Calculations on Na$_2$LiNpO$_4$ in P2/m with r2SCAN yield a nearest-neighbour Np–O distance of 1.97 Å, a nearest-neighbour Li–O distance of 2.05 Å and a nearest-neighbour Na–O distance of 2.34 Å.